Formula  Symmetry  System  Functional  Result
CdZnGa4O8  C2/m  +1% biaxial strain in the (001) plane  SevenNet-0 (machine-learned potential)  energy difference ΔE with respect to the unstrained lattice 2.034 meV per atom; direction-averaged in-plane stress σip (positive for tension) 2.850 GPa
In3GaTe4  P3m1  -  HSE06@PBE  calculated band gap 0.60 eV